aminated monoclinic HfO2(001), with 3.8 bridging NH2 and 3.8 bridging OH per nm², surface Hf atom (bonded to 5 O and N, and to O of the adsorbate; 1.2 Å below the adsorbate-free surface's top heavy atom) beside reacted H2O (split into OH (on Hf) and H (on N)), coverage 0.95 per nm²
functional: r2SCAN ΔSCF on r2SCAN+rVV10 geometries
remark: its lab check passed, but had no case like this; the surface is metastable, as it has a lower form; other products may be lower; less sure for a transition metal in a compound
Hf 4f7/2 chemical shift referenced to the substrate's own Hf 4f7/2 line: -0.03 eV
Hf 4f7/2 core-level shift excluding final-state screening, relative to the same line of the substrate: -0.23 eV
final-state contribution to the Hf 4f7/2 core-level shift relative to the substrate peak: 0.20 eV

otherwise clean Si(111)-2×2 with adatoms, band of the bend of GeH bonded to three Si (mixed with the bend of SiH bonded to four Si; 2 modes per cell) at the reacting site before the step H* + H* → H2(g) (at an adatom and the nearest rest atom (Si-H and Ge-H)), 1.5 nm² supercell
functional: rev-vdW-DF2
remark: not checked against measurements
IR intensity per cell with the field normal to the surface: 0.0 km/mol

polar orthorhombic (Pca21) ZrO2 with Al on 3.12% of the cation sites and H on 1.56% of the anion sites, stress-free, one quasi-random Zr31AlO63H cell, single domain, axis 1 the long one and 3 along the polarization as counted from fluorite
functional: DFT-PBEsol
remark: not checked against measurements
stiffness tensor element c44: 81 GPa
stiffness tensor element c55: 79 GPa
stiffness tensor element c66: 116 GPa

S-doped Ge (Fd-3m, 6.8×10²⁰ cm⁻³, 1.56 at.% substitutional S), regularly spaced neutral dopants, constrained to the pristine r2SCAN cell, no SO coupling, CBM assigned to the L point
functional: LAK on r2SCAN geometries
remark: not checked against measurements; its carriers are neither clearly free nor bound
energy separation of the Γ valley from the lowest conduction band minimum in the undoped crystal: 0.032 eV
CBM-referenced energy of the pristine host's conduction valley at 0.81 of the Γ→X path: 0.301 eV

beta-silicon carbide, boron-boron pair (B_{Si}–B_{Si}), 3C polytype, charge -1, spin 1/2, about Cs symmetry, nucleus: C with 1 B at 1.79 Å and 3 Si at 1.88 Å, 2.72 Å from the atom with the most spin
functional: hybrid DFT (HSE06)
smallest-magnitude principal value of the ¹³C hyperfine tensor: 38.8 MHz
intermediate-magnitude principal value of the ¹³C hyperfine tensor: 39.0 MHz
largest-magnitude principal value of the ¹³C hyperfine tensor: 58.1 MHz
core spin-polarisation contribution to the ¹³C Fermi contact term: -6.29 MHz

an extra Cl atom in amorphous Al60Ti40, in one cell, at the most stable site, with nearby atoms Ti 2.34, Ti 2.34, Ti 2.45, Ti 2.63, Al 2.66 Å away, without zero-point energy
functional: PBEsol on rescaled r2SCAN geometries
remark: not checked against measurements; a most stable site has a host atom moved to another place, and a lower one may have been missed; a learned potential made the glass
incorporation energy per atom at the most stable site (Cl₂ gas reference): -0.78 eV

hydroxylated (101) face of α-cristobalite SiO₂ with 4.9 OH nm⁻² present as single silanols, band of the Mo-O stretch of O bonded to Mo (one mode per cell) at the reacting site before the step O-MoOCl3* + H → O-MoOCl2* + HCl (earlier: MoOCl4 binds at O-H and loses Cl as HCl), 1.6 nm² supercell
functional: r2SCAN+rVV10
average length of the stretching bonds: 1.652 Å
k∥ (Cartesian, interatomic, along the bond): 55.6 eV/Å²

AlN (aluminum nitride), zirconium-silicon pair (Zr_{Al}–Si_{Al}), most stable geometry for each charge state
functional: DFT (r2SCAN)
remark: not checked against measurements
V_rel (q = 0): 7.3 Å3
dE_f/dε for biaxial strain in the (001) plane, tension positive, q = 0: -222 meV/%
strain derivative of the defect formation energy for uniaxial stress along [100] (tensile strain positive), charge state 0, minimum over defect orientations: -104 meV/%
rate of change of the formation energy with uniaxial-stress tensile strain along [100], q = 0, highest value over orientations: -59 meV/%

O vacancy with extra NH, near the a-HfO₂/a-In₂O₃ interface, 1.0 Å from interface 1 on the amorphous HfO₂ side
functional: HISS
remark: one site in one model; a metastable level in HSE06; the passivant doesn't stay bonded at the defect; the defect moves or rebonds away from this site; a nearby site is lower; a lower state of another sort isn't counted; includes a wider rearrangement of the stack; its depth differs with its charge; the same calculation in HSE06 missed its lab check
ε(+5/+4) − E_VBM, a-In₂O₃: 2.46 eV
ε(+4/+3) − E_VBM, a-In₂O₃: 2.16 eV

α-alumina [R3̄c], vacancy-calcium pair (Vac_{O}–Ca_{Al}), charge +2, spin 1/2, about C1 symmetry, nucleus: Al with 6 O at 1.85 to 1.95 Å, 1.94 Å from the atom with the most spin
functional: PBEsol on HSE06 geometries
aluminum-27 nuclear quadrupole coupling eQV_zz/h: 3.80 MHz
atomic spin population (Voronoi partitioning): -0.004 electrons

CdTe (cadmium telluride) [F4̄3m], (001)[100] shear loading, all other σij = 0
functional: DFT (r2SCAN)
Cauchy shear stress τ under 28% shear deformation: 4.69 GPa

GaN (gallium nitride), magnesium-boron pair (Mg_{Ga}–B_{Ga}), charge 0, C1 symmetry, local vibrational mode: the 6th highest of 9, mostly of atoms other than the defect's B, in a phonon gap
functional: DFT (r2SCAN)
remark: its lab check passed, but had no case like this
mode frequency (harmonic): 487 cm⁻¹
harmonic vibrational frequency with one ¹⁴N atom 1.53 Å from the defect's B replaced by ¹⁵N: 479 cm⁻¹

In-Ga-Zn oxide (amorphous, 1:3:2 metal atomic ratio), O atom (bonded to 1 In and 4 Zn; to 1 In and 3 Zn without the defect; 2.82 Å from the defect) at an O vacancy (charge 0; the missing O was bonded to 1 Ga and 3 Zn; nearest metals Zn at 1.2 Å, Ga at 1.4 Å, Zn at 3.0 Å, Zn at 3.2 Å and Ga at 3.2 Å)
functional: DFT (r2SCAN)
remark: not checked against measurements; a learned potential made the glass; includes a lasting rearrangement of the glass; with the core hole its sign may differ
ΔEB(O 1s, initial state) with respect to the pristine-film O average: 0.08 eV
defect-induced initial-state shift in the O 1s binding energy of the same atom: 0.21 eV

reaction ZrI₄* + AlH₂* → AlH₂I* + ZrI₃* on D0₂₃-structured ZrAl₃(110) with Al termination
functional: harmonic transition-state theory on rev-vdW-DF2
remark: this method missed its lab check on barriers
log₁₀(k1/s⁻¹), forward step, per site with θ = 1 for each adsorbed reactant, T = 200 °C: 3.7
log₁₀(k1/s⁻¹), forward step, per site with θ = 1 for each adsorbed reactant, T = 300 °C: 5.3
log₁₀(k1/s⁻¹), forward step, per site with θ = 1 for each adsorbed reactant, T = 400 °C: 6.4
lg(k_rev/s⁻¹) at 300 °C, site-normalised, unit coverages: 5.7

regular Hf-O bond near the o-HfO₂(100)/a-SiO₂ interface, 0.6 Å into the orthorhombic HfO2 from interface 1, total charge 0, reaction: Hf-O + HF → Hf-F + H-O
functional: HSE06 + transition-state theory with a kT/h prefactor
remark: one path at one site in one model; not checked against measurements
common logarithm of the forward rate coefficient in s⁻¹, with zero-point correction, at 125 °C: 7.9
common logarithm of the forward rate coefficient in s⁻¹, with zero-point correction, at 400 °C: 10.2
decadic logarithm of the ZPVE-corrected rate constant of the reverse reaction in s⁻¹ at 125 °C: 6.1
decadic logarithm of the ZPVE-corrected rate constant of the reverse reaction in s⁻¹ at 400 °C: 9.1

substitutional carbon defect (C_Si) near the SiO₂-on-SiC interface (4H polytype, (112̄0) plane), 2.0 Å into the amorphous SiO2 from interface 2, at a site bonded to 1 C + 3 O, Fermi level at the VBM of 4H-SiC, against graphite and Si
functional: HISS
remark: one site in one model; includes a wider rearrangement of the stack; not converged with the cell's size; its depth differs with its charge; not checked against measurements
defect formation energy E_f for q = -1: 10.45 eV

gas-phase abstraction Ni(Me-amd)2 + OH → Ni(CH3NC(CH2)NCH3)(Me-amd) + H2O, Me-amd: N,N'-dimethylacetamidinate
functional: ωB97X-D3(BJ)
ΔrS(298 K, 1 bar): 17.9 J/(mol K)
ZPE correction to ΔH_rxn: -3.7 kJ mol⁻¹

WC [P-6m2], Sn on W's site
functional: DFT (r2SCAN)
remark: not checked against measurements
defect formation energy of dissolved Sn, chemical potentials fixed by bulk Sn and bulk W: 5.91 eV

AlH₂Cl adsorbed on Al/Cu-terminated θ-CuAl₂ (101) slab
functional: RPBE//rev-vdW-DF2
remark: the same calculation in rev-vdW-DF2 missed its lab check on binding energies
G_ads (harmonic), 10 Pa, 200 °C: 0.23 eV
G_ads (harmonic), 10 Pa, 300 °C: 0.49 eV
G_ads (harmonic), 10 Pa, 400 °C: 0.74 eV

O vacancy close to the interface of a HfO₂/SiO₂ gate stack on Si₀.₇₅Ge₀.₂₅(001) biaxially strained to match Si, 0.9 Å into the amorphous SiO2 from interface 1, the upper (001) face of Si0.75Ge0.25 against SiO2, at a site bonded to 2 Si, Fermi level at the VBM of Si0.75Ge0.25, against O2 molecules
functional: HISS
remark: one site in one model; not checked against measurements
defect formation energy E_f for q = 0: 5.66 eV

pristine Mo(110), O atom (in C14H20HfO; bonded to C and Hf) of reacted Hf(MeCp)2Me(OMe) (rearranged), surface coverage 0.65 nm⁻²
functional: r2SCAN ΔSCF on r2SCAN+rVV10 geometries
remark: not checked against measurements; other products may be lower
core-level O 1s binding-energy shift (relative to O bonded to C and Hf in gaseous Hf(MeCp)2Me(OMe), after adding the adsorbate-free surface's work function): -0.49 eV
initial-state part of the O 1s shift (relative to O bonded to C and Hf in gaseous Hf(MeCp)2Me(OMe), after adding the adsorbate-free surface's work function): 1.36 eV
final-state (screening) part of the O 1s shift (relative to O bonded to C and Hf in gaseous Hf(MeCp)2Me(OMe), after adding the adsorbate-free surface's work function): -1.85 eV

cristobalite-like germanium diselenide [I4̄2d], palladium substitutional on germanium
functional: hybrid DFT (HSE06)
remark: less sure for a partly filled d or f shell; a charge may not be stable; the host's gap may be too narrow
ε(2+/0) − Ev: 0.28 eV
Ec − ε(2+/0): 2.17 eV
ε(2-/3-) − Ev: 2.42 eV
Ec − ε(2-/3-): 0.02 eV

Al₃Ru₂ [I4/mmm], C trapped at a vacancy of Al, minimum-energy Al position, C coordination: 4 Ru + 1 Al
functional: PBEsol on rescaled r2SCAN geometries
remark: not checked against measurements
binding energy of interstitial carbon to the vacancy excluding ZPE (positive for attraction): 2.26 eV
trapping energy of interstitial carbon at the vacancy (positive if trapping is favourable, including r2SCAN zero-point energy): 2.27 eV

Si₂CN₄ (silicon carbodiimide nitride) [Aea2], iron substitutional on carbon
functional: DD-RSH-CAM
Fe–N nearest-neighbour bond length for charge -1: 1.74 Å
off-center distance of the Fe dopant, charge state -1: 0.91 Å
Fe–N nearest-neighbour bond length for charge -3: 1.80 Å
off-center distance of the Fe dopant, charge state -3: 1.03 Å
Fe–N nearest-neighbour bond length for charge -4: 1.88 Å
off-center distance of the Fe dopant, charge state -4: 1.09 Å